Simulation summary

silica (SiO2) [No. 141], neutral Si vacancy, 30-atom simulation cell | PBEsol | net μ_spin per cell 3.999 Bohr magnetons | maximum local spin moment 0.401 Bohr magnetons
ordered In0.5Ga0.5P [No. 156], Cd substitutional on In (site 3 of 3), substitution level 1/9 | PBE (remark: doubtful) | net μ_spin per cell 0.367 Bohr magnetons | maximum local spin moment 0.026 Bohr magnetons